Calculated properties

Formula	Symmetry	System	Theory	Average distance between the defect Cl atom and 2 neighboring W atoms [Å]
2H-WSe2	#194	Ta_W–Cl_Se complex, 2H polytype, lattice fixed to experiment, defect charge 0, point group Cs	DFT-PBEsol	2.448